Simulation summary

Crystal & Space group & Case & Method & Remark & Apparent carrier density from the size of the mean Hall coefficient at 295 K [×10²² cm⁻³] & Hall mobility at 295 K per nm of mean free path [cm²/(V s)] \\
\hline
cubic Li2MgTl & Fm-3m & relaxed using the r2SCAN functional & r2SCAN + Boltzmann transport with a constant mean free path & this method missed its lab check & 7.12 & 0.760 \\
YRh2B2C & I4/mmm & r2SCAN structure & r2SCAN + Boltzmann transport with a constant mean free path & this method missed its lab check & 2.38 & 1.96 \\
hexagonal PbNbS2 & P63/mmc & relaxed using the r2SCAN functional & r2SCAN+SOC + Boltzmann transport with a constant mean free path & the same calculation in r2SCAN missed its lab check; so anisotropic that a polycrystal's value can lie far from the mean & 0.789 & 3.60 \\
hexagonal close-packed Mg & - & relaxed using the r2SCAN functional & r2SCAN + Boltzmann transport with a constant mean free path & this method missed its lab check; the bands' parts of the mean Hall coefficient nearly cancel, so unequal scattering could change even its sign & 78.6 & 0.0759 \\
LuPtSn & P-62m & r2SCAN structure & LAK + Boltzmann transport with a constant mean free path & the same calculation in r2SCAN missed its lab check; so anisotropic that a polycrystal's value can lie far from the mean & 0.507 & 4.63 \\
hexagonal SrHgPb & P63mc & relaxed using the r2SCAN functional & LAK + Boltzmann transport with a constant mean free path & the same calculation in r2SCAN missed its lab check & 0.0718 & 8.07 \\
hexagonal Ta2V3Si & P63/mmc & relaxed using the r2SCAN functional & LAK + Boltzmann transport with a constant mean free path & the same calculation in r2SCAN missed its lab check & 4.73 & 1.04 \\
monoclinic Cu5Sn2S7 & C2 & r2SCAN-relaxed structure, b < c < a & LAK + Boltzmann transport with a constant mean free path & the same calculation in r2SCAN missed its lab check & 0.514 & 3.32 \\
hexagonal MoSn2 & P6222 & relaxed using the r2SCAN functional & PBEsol + Boltzmann transport with a constant mean free path & the same calculation in r2SCAN missed its lab check; so anisotropic that a polycrystal's value can lie far from the mean & 1.48 & 1.41 \\
cubic YCd3 & Fm-3m & relaxed using the r2SCAN functional & PBEsol + Boltzmann transport with a constant mean free path & the same calculation in r2SCAN missed its lab check & 1.42 & 2.88 \\
orthorhombic Y2Ni2Sn & Immm & r2SCAN-optimized geometry with lattice parameters a < b < c & r2SCAN + Boltzmann transport with a constant mean free path & this method missed its lab check; the bands' parts of the mean Hall coefficient nearly cancel, so unequal scattering could change even its sign & 4.36 & 0.913 \\
orthorhombic RbAu3Ga2 & Pnma & r2SCAN-relaxed structure, b < c < a & r2SCAN+SOC + Boltzmann transport with a constant mean free path & the same calculation in r2SCAN missed its lab check; so anisotropic that a polycrystal's value can lie far from the mean & 0.920 & 2.08 \\
Hf5Sn4 & P63/mcm & r2SCAN structure & HSE06 + Boltzmann transport with a constant mean free path & the same calculation in r2SCAN missed its lab check; so anisotropic that a polycrystal's value can lie far from the mean & 1.95 & 1.42 \\
cubic In3S4 & Fd-3m & relaxed using the r2SCAN functional & PBEsol + Boltzmann transport with a constant mean free path & the same calculation in r2SCAN missed its lab check & 0.708 & 3.73 \\
hexagonal LaAuIn & P-62m & relaxed using the r2SCAN functional & PBEsol + Boltzmann transport with a constant mean free path & the same calculation in r2SCAN missed its lab check; so anisotropic that a polycrystal's value can lie far from the mean & 0.921 & 2.52 \\
tetragonal RbCu4Se3 & P4/mmm & relaxed using the r2SCAN functional & LAK + Boltzmann transport with a constant mean free path & the same calculation in r2SCAN missed its lab check; so anisotropic that a polycrystal's value can lie far from the mean & 0.544 & 3.44 \\